crystal, case, theory, remark, "strongest-binding-site segregation energy, relative to the most stable site in bulk Cu (negative if bound) [eV]"
Ag solute at the Σ13(510)[001] symmetric tilt grain boundary of fcc Cu, solute coverage 1.02 atoms/nm², r2SCAN, this method missed its lab check, -0.89